{"compound": "MgCu2SiSe3Te", "space_group": "Cm", "system": "(010) surface plane, d_slab = 8.2 Å", "method": "r2SCAN+SOC", "electron affinity χ [eV]": 3.66}
{"compound": "InAl3As3Sb", "space_group": "P3m1", "system": "(11-20) surface, 4.2 Å film", "method": "N12-SX", "electron affinity χ [eV]": 3.26}
{"compound": "YInGaN3", "system": "(100) film, about 11 Å thick (on the ordered crystal's own axes)", "method": "r²SCAN", "electron affinity χ [eV]": 4.30}
{"compound": "SrPb2Te3", "space_group": "P-3m1", "system": "(10-10) surface plane, d_slab = 11.9 Å", "method": "HSE", "electron affinity χ [eV]": 3.89}
{"compound": "Nb2Te3", "space_group": "P2_1/m", "system": "(110) surface plane, d_slab = 9.5 Å", "method": "HSE", "remark": "doubtful: this k-mesh is coarse for a metal", "electron affinity χ [eV]": 3.50}
{"compound": "In3PAs2", "space_group": "Imm2", "system": "(100) surface plane, d_slab = 8.5 Å", "method": "WC", "electron affinity χ [eV]": 3.91}
{"compound": "AgCoF4", "space_group": "Cmmm", "system": "(010) surface plane, d_slab = 3.6 Å", "method": "r²SCAN", "remark": "not the ground state", "electron affinity χ [eV]": 6.76}
{"compound": "Sn2GeSi", "space_group": "P2_1/m", "system": "(010) surface plane, slab thickness 8.6 Å, H-passivated", "method": "vdW-DF2", "electron affinity χ [eV]": 4.07}
{"compound": "CeCuOTe", "space_group": "P4/nmm", "system": "(100) surface plane, d_slab = 4.0 Å", "method": "r²SCAN", "electron affinity χ [eV]": 3.07}
{"compound": "CaCl2", "system": "(101)-oriented film, thickness of about 14 Å, with substitution of the outermost Cl by F", "method": "GGA-PBEsol", "electron affinity χ [eV]": 1.13}
{"compound": "InGa3BP5", "space_group": "R3m", "system": "(11-20) surface plane, d_slab = 3.8 Å", "method": "HSE", "electron affinity χ [eV]": 3.57}
{"compound": "Cd2HgSeTe2", "space_group": "Cm", "system": "(010) surface plane, d_slab = 4.5 Å", "method": "r²SCAN", "electron affinity χ [eV]": 3.56}